Simulation summary

## tetragonal TcRb2Cl5F (I4mm, tetragonal)
r2SCAN+rVV10 results
volume: 26 Å³ per atom

## monoclinic BaTlLiBr4 (P21/m, monoclinic)
r2SCAN+rVV10 results
volume: 32 Å³ per atom